compound & case & functional & remark & result \\
\hline
C54 TiSi2(001) with 7.6 N atoms per nm², deposited at random and annealed & mean of 2 samples, 157 Å² surface cell, with a the shortest axis and c the longest & PBEsol + Boltzmann transport & the same calculation in r2SCAN missed its lab check on pure metals; the bare face reconstructs in this cell & fraction of drift momentum lost in surface scattering, 1 - p (0 if specular) 0.808; resistivity increase due to surface scattering times film thickness, per surface, for thick films, averaged over the direction of current flow 13.33 μΩ cm nm; Δρ·d per surface, thick-film limit, I ∥ [100] 14.63 μΩ cm nm; Δρ·d per surface, thick-film limit, I ∥ [010] 12.04 μΩ cm nm \\
bcc Mo(110) under a thin melt-quenched Ru layer & layer of 28 atoms per nm², mean of 2 samples, 112 Å² surface cell & LAK + Boltzmann transport & the same calculation in r2SCAN missed its lab check; a learned potential made the layer; so thin a layer can crystallize, which makes the result depend on the cell; the samples are probably one ordered structure & fraction of drift momentum lost in surface scattering, 1 - p (0 if specular) 0.396; resistivity increase due to surface scattering times film thickness, per surface, for thick films, averaged over the direction of current flow 4.31 μΩ cm nm; Δρ·d per surface, thick-film limit, I ∥ [001] 5.48 μΩ cm nm; Δρ·d per surface, thick-film limit, I ∥ [1-10] 3.14 μΩ cm nm \\
Si-terminated MnP-type NiSi(001) with 7.8 O atoms per nm², deposited at random and annealed & mean of 2 samples, cut with its top layer 0.59 Å above the next (Ni) layer, 103 Å² surface cell & r2SCAN + Boltzmann transport & this method missed its lab check on pure metals; the bare face reconstructs in this cell & fraction of drift momentum lost in surface scattering, 1 - p (0 if specular) 0.601; resistivity increase due to surface scattering times film thickness, per surface, for thick films, averaged over the direction of current flow 10.62 μΩ cm nm; Δρ·d per surface, thick-film limit, I ∥ [010] 15.71 μΩ cm nm; Δρ·d per surface, thick-film limit, I ∥ [100] 5.61 μΩ cm nm \\
Al-terminated C2/m CuAl(001) with one adsorbed Cl atom per cell & cut with its top layer 0.22 Å above the next (Al) layer, termination variant 1, 146 Å² surface cell, cell with β = 125° & LAK + Boltzmann transport & the same calculation in r2SCAN missed its lab check on pure metals; the bare face reconstructs in this cell & fraction of drift momentum lost in surface scattering, 1 - p (0 if specular) 0.604; resistivity increase due to surface scattering times film thickness, per surface, for thick films, averaged over the direction of current flow 14.20 μΩ cm nm; Δρ·d per surface, thick-film limit, I ∥ [010] 10.22 μΩ cm nm; Δρ·d per surface, thick-film limit, I ∥ [100] 18.17 μΩ cm nm; diffuse surface scattering cross section per defect 4.8 Å²; ρt (defective) − ρt (clean), scaled to an areal defect density of 1 nm⁻² 1.13 μΩ cm nm \\
Pd/Si-terminated Fe2P-type Pd2Si(10-10) with a flat, clean surface & (1×1) slab & PBEsol + Boltzmann transport & the same calculation in r2SCAN missed its lab check on pure metals & fraction of drift momentum lost in surface scattering, 1 - p (0 if specular) 0.378; resistivity increase due to surface scattering times film thickness, per surface, for thick films, averaged over the direction of current flow 11.75 μΩ cm nm; Δρ·d per surface, thick-film limit, I ∥ [0001] 5.34 μΩ cm nm; Δρ·d per surface, thick-film limit, I ∥ [1-210] 18.09 μΩ cm nm; pre-relaxation diffuseness 1 - p of electron scattering (0 if perfectly specular) 0.377; resistivity size-effect coefficient per surface, Δρ × t, thick-film limit, diffuse limit (p = 0) 31.06 μΩ cm nm \\
CsCl-type IrAl(110) + 1 adsorbed F atom per cell & 101 Å² surface supercell & PBEsol + Boltzmann transport & the same calculation in r2SCAN missed its lab check on pure metals; a wider cell would probably scatter more & fraction of drift momentum lost in surface scattering, 1 - p (0 if specular) 0.247; resistivity increase due to surface scattering times film thickness, per surface, for thick films, averaged over the direction of current flow 10.08 μΩ cm nm; Δρ·d per surface, thick-film limit, I ∥ [001] 1.87 μΩ cm nm; Δρ·d per surface, thick-film limit, I ∥ [1-10] 18.04 μΩ cm nm; diffuse surface scattering cross section per defect 1.5 Å²; ρt (defective) − ρt (clean), scaled to an areal defect density of 1 nm⁻² 0.59 μΩ cm nm \\
CrB-type HfAl(001) with a flat, clean surface & primitive surface cell & PBEsol + SOC + Boltzmann transport & the same calculation in r2SCAN missed its lab check on pure metals & fraction of drift momentum lost in surface scattering, 1 - p (0 if specular) 0.060; resistivity increase due to surface scattering times film thickness, per surface, for thick films, averaged over the direction of current flow 1.35 μΩ cm nm; Δρ·d per surface, thick-film limit, I ∥ [100] 0.44 μΩ cm nm; Δρ·d per surface, thick-film limit, I ∥ [010] 2.26 μΩ cm nm; pre-relaxation diffuseness 1 - p of electron scattering (0 if perfectly specular) 0.088; resistivity size-effect coefficient per surface, Δρ × t, thick-film limit, diffuse limit (p = 0) 22.63 μΩ cm nm \\
Al-terminated C2/m CuAl(001) under a thin melt-quenched Al2O3 layer & layer of 51 atoms per nm², mean of 2 samples, cut with its top layer 0.22 Å above the next (Al) layer, termination variant 1, 146 Å² surface cell, cell with β = 125° & LAK + Boltzmann transport & the same calculation in r2SCAN missed its lab check on pure metals; a learned potential made the layer; the bare face reconstructs in this cell & fraction of drift momentum lost in surface scattering, 1 - p (0 if specular) 0.775; resistivity increase due to surface scattering times film thickness, per surface, for thick films, averaged over the direction of current flow 18.22 μΩ cm nm; Δρ·d per surface, thick-film limit, I ∥ [010] 14.34 μΩ cm nm; Δρ·d per surface, thick-film limit, I ∥ [100] 22.09 μΩ cm nm \\